Computed values

transition-state theory with Eckart tunneling on ωB97M-V//ωB97X-D3(BJ) predicts that the gas-phase abstraction Ru(dmbd)(CO)3 + O → Ru(CH3C(CH2)C(CH2)CH2)(CO)3 + OH (dmbd: 2,3-dimethylbutadiene) (remark: not checked against measurements; in ωB97M-V at 300 °C it's limited by collisions, so only an upper bound; overstated, as the saddle lies below the reactants; the pair may be trapped as a complex) has a log10 of the reaction probability per collision (100 °C, high-pressure limit) of 0.0, a log10 of the reaction probability per collision (200 °C, high-pressure limit) of 0.0, a log10 of the reaction probability per collision (300 °C, high-pressure limit) of 0.0 and a log10 of the reaction probability per collision (400 °C, high-pressure limit) of 0.0.
transition-state theory with Eckart tunneling on ωB97M-V//ωB97X-D3(BJ) gives the gas-phase silylation MnCp2 + SiH4 → Mn(SiH3)Cp + CpH (remark: not checked against measurements; a ground state's spin is unsure) a log10 of the reaction probability per collision (100 °C, high-pressure limit) of -23.3, a log10 of the reaction probability per collision (200 °C, high-pressure limit) of -19.1, a log10 of the reaction probability per collision (300 °C, high-pressure limit) of -16.3 and a log10 of the reaction probability per collision (400 °C, high-pressure limit) of -14.3.
transition-state theory with Eckart tunneling on ωB97M-V//ωB97X-D3(BJ) predicts that the gas-phase abstraction Cu(dmap)2 + OH → Cu(CH3N(CH2)CH2CH(CH3)O)(dmap) + H2O (dmap: 1-dimethylamino-2-propoxide) (remark: not checked against measurements; spin-contaminated; overstated, as the saddle lies below the reactants) has a log10 of the reaction probability per collision (100 °C, high-pressure limit) of -3.1, a log10 of the reaction probability per collision (200 °C, high-pressure limit) of -3.5, a log10 of the reaction probability per collision (300 °C, high-pressure limit) of -3.8 and a log10 of the reaction probability per collision (400 °C, high-pressure limit) of -3.9.
transition-state theory with Eckart tunneling on ωB97M-V//ωB97X-D3(BJ) (ωB97X-V for some structures) predicts that ReCl5 + (CH3)3CNH2 → Re((CH3)3CNH)Cl4 + HCl (protonolysis, gas phase) (remark: this method missed its lab check on rates; strong spin-orbit coupling is left out) has a log10 of the reaction probability per collision (100 °C, high-pressure limit) of -6.2, a log10 of the reaction probability per collision (200 °C, high-pressure limit) of -6.2, a log10 of the reaction probability per collision (300 °C, high-pressure limit) of -6.1 and a log10 of the reaction probability per collision (400 °C, high-pressure limit) of -6.0.
transition-state theory with Eckart tunneling on ωB97M-V//ωB97X-D3(BJ) gives the gas-phase ligand exchange Co(acac)2 + SiH2I2 → Co(acac)I + SiH2IOC(CH3)(CHC(CH3)(O)) (acac: acetylacetonate) (remark: not checked against measurements) a log10 of the reaction probability per collision (100 °C, high-pressure limit) of -8.2, a log10 of the reaction probability per collision (200 °C, high-pressure limit) of -7.9, a log10 of the reaction probability per collision (300 °C, high-pressure limit) of -7.7 and a log10 of the reaction probability per collision (400 °C, high-pressure limit) of -7.5.
transition-state theory with Eckart tunneling on ωB97M-V//ωB97X-D3(BJ) predicts that the gas-phase addition WOF4 + SiCl(CH3)3 → W(Si(CH3)3(O))ClF4 (remark: not checked against measurements; may be far slower at low pressure) has a log10 of the reaction probability per collision (100 °C, high-pressure limit) of -17.5, a log10 of the reaction probability per collision (200 °C, high-pressure limit) of -15.0, a log10 of the reaction probability per collision (300 °C, high-pressure limit) of -13.4 and a log10 of the reaction probability per collision (400 °C, high-pressure limit) of -12.3.